[PET-OMat-S (machine-learned potential)] tetragonal SrTaIr in P4/nmm, no. 129, neutral Sr(Ta) defect, 24-atom supercell, referenced to the pure elements: energy of formation = 2.0 eV
[HSE06] tetragonal LiAg₂PSe₄ in I4̄2m, no. 121: formation energy = -0.4 eV/atom
[GW (G0W0 from PBEsol)] monoclinic ordered GaSe₀.₇₅S₀.₂₅ in Cm, no. 8: theoretical band gap Eg = 1.7 eV
[PET-MAD-S 1.6+D3(BJ) (machine-learned potential)] monoclinic ordered HfS₀.₂Se₁.₈ in Cm, no. 8: volume per atom = 25 Å³ per atom
[HSE06] tetragonal TiNbRu₂ in P4/mmm, no. 123, (110) surface, 10.8-Å-thick slab (remark: doubtful): density of electronic states g(E) within roughly 0.2 eV on either side of the Fermi level = 0.416 states/eV per atom
[HSE06] monoclinic ScAg₃As₂O₇N in Cm, no. 8, dopants on nearby sites: theoretical maximum gap around the Fermi energy = 0.883 eV, theoretical ε(lowest unoccupied) − ε(highest occupied) = 0.883 eV, net spin magnetisation per cell = 2 μ_B, maximum local spin moment = 0.834 μ_B
[PBEsol] hexagonal LaRh₃Ga₂ in P6/mmm, no. 191, neutral V(Ga) defect, 36-atom supercell, referenced to the pure elements: energy of formation = 2.9 eV
[r2SCAN+rVV10] Ca5Pd2Ge in Fmmm, Ni substituting for Pd, 1 in 8: substitution energy = 1.5 eV
[SOGGA] hexagonal Ti₂ZnN in P6₃/mmc, no. 194: density of electronic states g(E) within roughly 0.4 eV on either side of the Fermi level = 0.536 states/eV per atom
[BLYP] VB3 in C2/m, (001) surface, 5.5 Å film: E_vac − EF = 4.1 eV
[PET-OMat-S (machine-learned potential)] trigonal ScHf₂N₃ in P3̄m1, no. 164: bulk elastic modulus = 233 GPa
[HSE06] Li4CaSb2 in R-3m, (10-11) surface, 7.9 Å film: electron affinity (EA) = 1.6 eV
[LDA] TiSi3C4 in Cm: theoretical band gap Eg = 1.6 eV
[HSE12s] monoclinic V₄CuAgGa₂ in Pm, no. 6: volume per atom = 14 Å³ per atom
[HSE06] tetragonal ordered Mg₀.₂Zn₀.₈Se in I4̄, no. 82, (100) surface, 13.5-Å-thick slab: theoretical smallest direct gap = 2.107 eV
[HSE06] Zn4SSe3 in P3m1, neutral Se vacancy (site 3 of 3), 32-atom cell: theoretical maximum gap around the Fermi energy = 2.182 eV, theoretical ε(lowest unoccupied) − ε(highest occupied) = 2.182 eV
[PET-MAD-S 1.6+D3(BJ) (machine-learned potential)] MgNb2S4 in Pnnm, (001) surface, 5.0 Å film: E_surf = 1.7 J/m^2
[HSE06] trigonal GaAl₂P₃ in P31m, no. 157, (101̄0) surface, 11.6-Å-thick slab: theoretical band gap Eg = 2.4 eV
[HSE06] orthorhombic Sc₃Se in Cmcm, no. 63, (001) surface, 4.2-Å-thick slab: theoretical band gap Eg = 0.0 eV
[r2SCAN] rhombohedral Sc₃IrO₆ in R3̄, no. 148, Ca(Sc) defect, 1 out of 12: net spin magnetisation per cell = 1 μ_B, maximum local spin moment = 0.387 μ_B
[PBEsol] rhombohedral In₈GaSn₆ in R3̄, no. 148, Cd(In) defect (13-fold site), 1 out of 16: substitution energy = 0.1 eV
[r2SCAN+SOC] trigonal Co₃Si₂Ge in P3̄m1, no. 164: density of electronic states g(E) within roughly 0.4 eV on either side of the Fermi level = 0.395 states/eV per atom, maximum local spin moment = 0.967 μ_B, magnitude of the largest atomic orbital magnetic moment = 0.021 μ_B
[LDA] CaB2H8 in P42/m, neutral Li interstitial, 44-atom cell, from the pure elements (remark: doubtful: it includes the strain energy of another functional's geometry): energy of formation = 0.5 eV
[HSE06] orthorhombic potassium difluorodioxoiodate (KIO₂F₂) in Pca2₁, no. 29, (100) surface, 4.1-Å-thick slab: mean NN distance = 2.004 angstrom, z_max − z_min of the slab's atomic positions = 2.527 angstrom, shortest interatomic distance = 1.756 angstrom
[MACE-MPA-0 (machine-learned potential)] Ta6Mo in R-3m, Nb substituting for Ta (next to 3 Mo and 11 Ta), 1 in 24: substitution energy = 0.1 eV
[PBEsol] IrNi₄, (100) slab, approximately 8 Å thick, {310} in cubic notation, with iron replacing the outermost nickel: density of electronic states g(E) within roughly 0.2 eV on either side of the Fermi level = 1.434 states/eV per atom, spin polarisation near the Fermi level = -17.17 %, maximum local spin moment = 3.076 μ_B
[r2SCAN+SOC] tetragonal Au₃InSb₂ in I4/mmm, no. 139, (110) surface, 11.2-Å-thick slab (remark: doubtful: it includes the strain energy of another functional's geometry): E_surf = 0.5 J/m^2
[PBEsol] orthorhombic InCu₃O₂ in Cmce, no. 64, (010) surface, 11.0-Å-thick slab: electron affinity (EA) = 4.4 eV
[r2SCAN+rVV10] YbNiAl in P-62m, (10-10) surface, 17.1 Å film (remark: doubtful: it includes the strain energy of another functional's geometry): E_surf = 1.6 J/m^2
[r2SCAN] orthorhombic NbSn in Cmcm, no. 63, (001) surface, 4.4-Å-thick slab: E_vac − EF = 4.1 eV
[r2SCAN] MgPd7As2Te2 in I4/mmm, Cl substituting for Te, 1 in 4: density of electronic states g(E) within roughly 0.4 eV on either side of the Fermi level = 0.426 states/eV per atom
[HSE06] tetragonal MoGaO₄ in I4₁md, no. 109, (110) surface, 9.2-Å-thick slab: total magnetic moment per atom = 0.2 Bohr magnetons per atom